Computed values

formula	case	theory	remark	Arrhenius desorption energy E_des of the gaseous product, T = 250 °C [eV]	log10 of the prefactor of desorption of the gaseous product in s⁻¹ at 250 °C	log10 of the desorption rate constant of the gaseous product in s⁻¹ at 250 °C
clean tungsten (110) surface	reaction C8H20NSi* + H2O → SiMe2(nBu)(NMe2) + OH* at a full inhibitor layer of butyl(dimethylamino)dimethylsilane (bound by SiMe2(nBu)(NMe2) → SiC8H20N* + ½ H2; 2.0 per nm²), 1.48 nm² cell, gas at 10 Pa	transition-state theory on r²SCAN+rVV10	this method missed its lab check on layers' densities and losses	1.10	18.8	8.2